crystal  space group  system  functional  E_vac − E_CBM [eV]
(11-20) AuYO2 surface  R-3m  film thickness 12.4 Å  HSE06  1.53
Mo3W2S2Se8  -  two-dimensional crystal  SCAN+rVV10  3.81
(001) ZnNaKO2 surface  C2/c  film thickness 8.9 Å  SCAN+rVV10  1.80
(010) Mg2CaS3 surface  Immm  film thickness 10.8 Å  HISS  1.49
(010) Zn2Hg2CdTe5 surface  R3m  film thickness 6.7 Å  HSE06  3.66
At2Br  C2  sheet, 4 layers  rVV10  5.27
(100) MgK2GeS4 surface  C2  film thickness 3.5 Å  PBEsol  3.41
(100) HgCd2SSe2 surface  I-4m2  film thickness 8.5 Å  PBEsol+D3  4.49